Computed values

loss of F⁻ from CFClBrI on gas-phase electron attachment to leave neutral CClBrI by PBE0-D3(BJ)//ωB97X-D3(BJ) (remark: not checked against measurements) -> 0 K thermochemical limit for the reaction 1.01 eV
gaseous AgMe, name: methylsilver by PBE0-D3(BJ)//ωB97X-D3(BJ) (remark: not checked against measurements) -> vertical IP 8.47 eV, adiabatic ionisation potential (AIP) 8.21 eV, electron affinity (vertical) 0.46 eV, adiabatic electron affinity Eea 0.53 eV, vertical detachment energy of the anion 0.54 eV